Compound & Space group & System & Theory & Remark & Result \\
\hline
RhAl (rhodium aluminide) & Pm$\bar{3}$m, cubic & free-standing 0.57 nm diameter [110] nanowire, 8 atoms per unit cell, composition Al$_{4}$Rh$_{4}$, T = 300 K, transport along the wire axis & PBEsol + non-self-consistent spin-orbit coupling on rescaled r²SCAN geometries & not checked against measurements & ballistic conductance at E − E$_{F}$ = -0.2 eV 3.50 G₀; ballistic conductance at E − E$_{F}$ = -0.1 eV 4.17 G₀; ballistic conductance at E − E$_{F}$ = +0.1 eV 3.85 G₀; ballistic conductance at E − E$_{F}$ = +0.2 eV 4.02 G₀ \\
RhSi (rhodium monosilicide) & Pnma, orthorhombic & free-standing 0.58 nm diameter [010] nanowire, 6 atoms per unit cell, composition Rh$_{3}$Si$_{3}$, T = 300 K, transport along the wire axis & PBEsol on rescaled r²SCAN geometries & not checked against measurements & ballistic conductance at E − E$_{F}$ = -0.2 eV 2.01 G₀; ballistic conductance at E − E$_{F}$ = -0.1 eV 2.00 G₀; ballistic conductance at E − E$_{F}$ = +0.1 eV 1.72 G₀; ballistic conductance at E − E$_{F}$ = +0.2 eV 2.44 G₀ \\
IrAl & Pm$\bar{3}$m, cubic & free-standing 1.33 nm diameter [111] nanowire, 54 atoms per unit cell, composition Al$_{27}$Ir$_{27}$, T = 300 K, transport along the wire axis & PBEsol on rescaled r²SCAN geometries & not checked against measurements; functionals differ widely on its moments; its moments gain little, and may vanish with more k-points; the k-mesh may miscount a channel & ballistic conductance G$_{b}$ 7.33 G₀; Sharvin conductance per unit cross section G$_{Sh}$/A 0.407 ×10¹⁵ S/m²; (G$_{bal}$/A)/(G$_{bal}$/A)_bulk 1.25; σ/σ$_{bulk}$ in the constant relaxation time approximation with τ = τ$_{bulk}$ 0.408 \\
TiAl & P4/mmm & free-standing 0.45 nm diameter [001] nanowire, indices of the four-atom cell, 4 atoms per repeat, as Al2Ti2, 300 K, current along the wire & r2SCAN & not checked against measurements; magnetic here, unlike the bulk, perhaps spuriously & ballistic conductance G$_{b}$ 1.50 G₀; Sharvin conductance per unit cross section G$_{Sh}$/A 0.736 ×10¹⁵ S/m²; (G$_{bal}$/A)/(G$_{bal}$/A)_bulk 1.04; σ/σ$_{bulk}$ in the constant relaxation time approximation with τ = τ$_{bulk}$ 1.19; majority-spin ballistic conductance fraction G$_{maj}$/(G$_{maj}$ + G$_{min}$) 67 % \\
MoSi2 & I4/mmm & free-standing 1.26 nm diameter [100] nanowire, 30 atoms per repeat, as Mo10Si20, 300 K, current along the wire & r2SCAN & not checked against measurements & ballistic conductance at E − E$_{F}$ = -0.2 eV 8.21 G₀; ballistic conductance at E − E$_{F}$ = -0.1 eV 7.08 G₀; ballistic conductance at E − E$_{F}$ = +0.1 eV 6.78 G₀; ballistic conductance at E − E$_{F}$ = +0.2 eV 7.42 G₀ \\
PtAl & P213 & free-standing 1.2 nm diameter [100] nanowire, 38 atoms per repeat, as Al19Pt19, 300 K, current along the wire & PBEsol on rescaled r²SCAN geometries & not checked against measurements & ballistic conductance G$_{b}$ 3.48 G₀; Sharvin conductance per unit cross section G$_{Sh}$/A 0.239 ×10¹⁵ S/m²; (G$_{bal}$/A)/(G$_{bal}$/A)_bulk 1.15; σ/σ$_{bulk}$ in the constant relaxation time approximation with τ = τ$_{bulk}$ 0.446 \\
TiSi$_{2}$ (titanium disilicide) & Fddd, orthorhombic & free-standing 0.57 nm diameter [010] nanowire, crystal axes a, b, c in increasing length, each repeating unit containing 15 atoms as Ti$_{5}$Si$_{10}$, conduction along the wire length at 300 K & RPBE on rescaled r²SCAN geometries & not checked against measurements; partly reconstructed from the ideal cut & ballistic conductance at E − E$_{F}$ = -0.2 eV 0.962 G₀; ballistic conductance at E − E$_{F}$ = -0.1 eV 0.403 G₀; ballistic conductance at E − E$_{F}$ = +0.1 eV 0.312 G₀; ballistic conductance at E − E$_{F}$ = +0.2 eV 1.24 G₀ \\
WSi$_{2}$ (tungsten silicide) & I4/mmm, tetragonal & free-standing 1.03 nm diameter [001] nanowire, 48 atoms per unit cell, composition W$_{16}$Si$_{32}$, T = 300 K, transport along the wire axis & PBEsol on rescaled r²SCAN geometries & not checked against measurements & ballistic conductance at E − E$_{F}$ = -0.2 eV 11.5 G₀; ballistic conductance at E − E$_{F}$ = -0.1 eV 8.55 G₀; ballistic conductance at E − E$_{F}$ = +0.1 eV 5.77 G₀; ballistic conductance at E − E$_{F}$ = +0.2 eV 7.03 G₀ \\
Ag (metallic silver) & Fm$\bar{3}$m, cubic & free-standing 1.31 nm diameter [111] nanowire, periodic cell of 55 atoms, current parallel to the wire, at 300 K & PBEsol on rescaled r²SCAN geometries & not checked against measurements; the k-mesh may miscount a channel & ballistic conductance at E − E$_{F}$ = -0.2 eV 9.50 G₀; ballistic conductance at E − E$_{F}$ = -0.1 eV 8.57 G₀; ballistic conductance at E − E$_{F}$ = +0.1 eV 10.6 G₀; ballistic conductance at E − E$_{F}$ = +0.2 eV 9.33 G₀ \\
TaAs (tantalum monoarsenide) & I4$_{1}$md, tetragonal & free-standing 0.62 nm diameter [100] nanowire, 6 atoms per unit cell, composition Ta$_{3}$As$_{3}$, T = 300 K, transport along the wire axis & PBEsol on rescaled r²SCAN geometries & not checked against measurements & ballistic conductance G$_{b}$ 5.00 G₀; Sharvin conductance per unit cross section G$_{Sh}$/A 1.29 ×10¹⁵ S/m²; (G$_{bal}$/A)/(G$_{bal}$/A)_bulk 31.9; σ/σ$_{bulk}$ in the constant relaxation time approximation with τ = τ$_{bulk}$ 32.3 \\
Mo (molybdenum) & Im$\bar{3}$m, cubic & free-standing 0.6 nm diameter [110] nanowire, periodic cell of 8 atoms, current parallel to the wire, at 300 K & RPBE on rescaled r²SCAN geometries & not checked against measurements; functionals differ widely on its moments; the k-mesh may miscount a channel & ballistic conductance G$_{b}$ 3.58 G₀; Sharvin conductance per unit cross section G$_{Sh}$/A 0.975 ×10¹⁵ S/m²; (G$_{bal}$/A)/(G$_{bal}$/A)_bulk 0.834; σ/σ$_{bulk}$ in the constant relaxation time approximation with τ = τ$_{bulk}$ 0.199; relative contribution of the higher-conductance spin channel to the ballistic conductance 50 % \\
CoSi$_{2}$ (cobalt disilicide) & Fm$\bar{3}$m, cubic & free-standing 0.62 nm diameter [110] nanowire, 9 atoms per unit cell, composition Co$_{3}$Si$_{6}$, T = 300 K, transport along the wire axis & PBEsol on rescaled r²SCAN geometries & not checked against measurements; functionals differ widely on its moments; the k-mesh may miscount a channel & ballistic conductance G$_{b}$ 2.90 G₀; Sharvin conductance per unit cross section G$_{Sh}$/A 0.752 ×10¹⁵ S/m²; (G$_{bal}$/A)/(G$_{bal}$/A)_bulk 0.935; σ/σ$_{bulk}$ in the constant relaxation time approximation with τ = τ$_{bulk}$ 0.512; majority-spin ballistic conductance fraction G$_{maj}$/(G$_{maj}$ + G$_{min}$) 43 % \\
Rh (elemental rhodium) & Fm$\bar{3}$m, cubic & free-standing 0.64 nm diameter [100] nanowire, periodic cell of 9 atoms, current parallel to the wire, at 300 K & PBEsol on rescaled r²SCAN geometries & not checked against measurements; functionals differ widely on its moments; very sensitive to the Fermi level & ballistic conductance at E − E$_{F}$ = -0.2 eV 4.84 G₀; ballistic conductance at E − E$_{F}$ = -0.1 eV 4.46 G₀; ballistic conductance at E − E$_{F}$ = +0.1 eV 4.33 G₀; ballistic conductance at E − E$_{F}$ = +0.2 eV 4.49 G₀ \\
Ir (iridium) & Fm$\bar{3}$m, cubic & free-standing 1.69 nm diameter [110] nanowire, periodic cell of 43 atoms, current parallel to the wire, at 300 K & r2SCAN & not checked against measurements; the k-mesh may miscount a channel & ballistic conductance G$_{b}$ 44.5 G₀; Sharvin conductance per unit cross section G$_{Sh}$/A 1.53 ×10¹⁵ S/m²; (G$_{bal}$/A)/(G$_{bal}$/A)_bulk 0.761; σ/σ$_{bulk}$ in the constant relaxation time approximation with τ = τ$_{bulk}$ 0.447 \\
Cu (copper) & Fm$\bar{3}$m, cubic & free-standing 0.45 nm diameter [100] nanowire, periodic cell of 5 atoms, current parallel to the wire, at 300 K & PBEsol on rescaled r²SCAN geometries & not checked against measurements; very sensitive to the Fermi level & ballistic conductance at E − E$_{F}$ = -0.2 eV 1.20 G₀; ballistic conductance at E − E$_{F}$ = -0.1 eV 1.02 G₀; ballistic conductance at E − E$_{F}$ = +0.1 eV 2.86 G₀; ballistic conductance at E − E$_{F}$ = +0.2 eV 3.01 G₀ \\
W & Im-3m & free-standing 0.62 nm diameter [100] nanowire, 6 atoms per repeat, 300 K, current along the wire & RPBE on rescaled r²SCAN geometries & not checked against measurements; very sensitive to the Fermi level & ballistic conductance G$_{b}$ 5.25 G₀; Sharvin conductance per unit cross section G$_{Sh}$/A 1.33 ×10¹⁵ S/m²; (G$_{bal}$/A)/(G$_{bal}$/A)_bulk 1.47; σ/σ$_{bulk}$ in the constant relaxation time approximation with τ = τ$_{bulk}$ 0.747 \\
ZrN (zirconium(III) nitride) & Fm$\bar{3}$m, cubic & free-standing 0.78 nm diameter [100] nanowire, 18 atoms per unit cell, composition Zr$_{9}$N$_{9}$, T = 300 K, transport along the wire axis & PBEsol + non-self-consistent spin-orbit coupling on rescaled r²SCAN geometries & not checked against measurements & ballistic conductance at E − E$_{F}$ = -0.2 eV 5.23 G₀; ballistic conductance at E − E$_{F}$ = -0.1 eV 6.59 G₀; ballistic conductance at E − E$_{F}$ = +0.1 eV 6.06 G₀; ballistic conductance at E − E$_{F}$ = +0.2 eV 8.06 G₀ \\
Pd$_{2}$Si (dipalladium silicide) & P$\bar{6}$2m, hexagonal & free-standing 0.79 nm diameter [0001] nanowire, 12 atoms per unit cell, composition Pd$_{8}$Si$_{4}$, T = 300 K, transport along the wire axis & RPBE on rescaled r²SCAN geometries & not checked against measurements; very sensitive to the Fermi level & ballistic conductance G$_{b}$ 2.68 G₀; Sharvin conductance per unit cross section G$_{Sh}$/A 0.418 ×10¹⁵ S/m²; (G$_{bal}$/A)/(G$_{bal}$/A)_bulk 0.880; σ/σ$_{bulk}$ in the constant relaxation time approximation with τ = τ$_{bulk}$ 0.368 \\
MoP & P-6m2 & free-standing 1.56 nm diameter [0001] nanowire, 42 atoms per repeat, as Mo21P21, 300 K, current along the wire & PBEsol + non-self-consistent spin-orbit coupling on rescaled r²SCAN geometries & not checked against measurements; functionals differ widely on its moments; its moments gain little, and may vanish with more k-points; the k-mesh may miscount a channel; run without spin, though it may be magnetic & ballistic conductance at E − E$_{F}$ = -0.2 eV 15.2 G₀; ballistic conductance at E − E$_{F}$ = -0.1 eV 15.1 G₀; ballistic conductance at E − E$_{F}$ = +0.1 eV 10.3 G₀; ballistic conductance at E − E$_{F}$ = +0.2 eV 11.3 G₀ \\
WC (tungsten monocarbide) & P$\bar{6}$m2, hexagonal & free-standing 1.09 nm diameter [2-1-10] nanowire, 26 atoms per unit cell, composition W$_{13}$C$_{13}$, T = 300 K, transport along the wire axis & PBEsol + non-self-consistent spin-orbit coupling on rescaled r²SCAN geometries & not checked against measurements; functionals differ widely on its moments; its moments gain little, and may vanish with more k-points; run without spin, though it may be magnetic & ballistic conductance G$_{b}$ 7.35 G₀; Sharvin conductance per unit cross section G$_{Sh}$/A 0.616 ×10¹⁵ S/m²; (G$_{bal}$/A)/(G$_{bal}$/A)_bulk 2.06; σ/σ$_{bulk}$ in the constant relaxation time approximation with τ = τ$_{bulk}$ 1.79 \\
Mo$_{2}$N (dimolybdenum nitride) & I4$_{1}$/amd, tetragonal & free-standing 0.48 nm diameter [001] nanowire, 12 atoms per unit cell, composition Mo$_{8}$N$_{4}$, T = 300 K, transport along the wire axis & PBEsol on rescaled r²SCAN geometries & not checked against measurements & ballistic conductance G$_{b}$ 2.82 G₀; Sharvin conductance per unit cross section G$_{Sh}$/A 1.22 ×10¹⁵ S/m²; (G$_{bal}$/A)/(G$_{bal}$/A)_bulk 1.37; σ/σ$_{bulk}$ in the constant relaxation time approximation with τ = τ$_{bulk}$ 1.55; majority-spin ballistic conductance fraction G$_{maj}$/(G$_{maj}$ + G$_{min}$) 59 % \\
PtSi & Pnma & free-standing 0.62 nm diameter [001] nanowire, 12 atoms per repeat, as Pt6Si6, 300 K, current along the wire & RPBE on rescaled r²SCAN geometries & not checked against measurements; partly reconstructed from the ideal cut; gapped, so only thermal carriers conduct and the value is very unsure & ballistic conductance G$_{b}$ 0.167 G₀; Sharvin conductance per unit cross section G$_{Sh}$/A 0.0417 ×10¹⁵ S/m²; (G$_{bal}$/A)/(G$_{bal}$/A)_bulk 0.109; σ/σ$_{bulk}$ in the constant relaxation time approximation with τ = τ$_{bulk}$ 0.0209 \\
Mo$_{3}$Al & Pm$\bar{3}$n, cubic & free-standing 0.6 nm diameter [111] nanowire, 16 atoms per unit cell, composition Al$_{4}$Mo$_{12}$, T = 300 K, transport along the wire axis & PBEsol on rescaled r²SCAN geometries & not checked against measurements; functionals differ widely on its moments; its moments gain little, and may vanish with more k-points & ballistic conductance at E − E$_{F}$ = -0.2 eV 0.946 G₀; ballistic conductance at E − E$_{F}$ = -0.1 eV 0.958 G₀; ballistic conductance at E − E$_{F}$ = +0.1 eV 0.792 G₀; ballistic conductance at E − E$_{F}$ = +0.2 eV 1.04 G₀ \\
Au & Fm-3m & free-standing 0.73 nm diameter [110] nanowire, 7 atoms per repeat, 300 K, current along the wire & PBEsol + non-self-consistent spin-orbit coupling on rescaled r²SCAN geometries & not checked against measurements & ballistic conductance at E − E$_{F}$ = -0.2 eV 4.94 G₀; ballistic conductance at E − E$_{F}$ = -0.1 eV 5.00 G₀; ballistic conductance at E − E$_{F}$ = +0.1 eV 5.94 G₀; ballistic conductance at E − E$_{F}$ = +0.2 eV 6.03 G₀ \\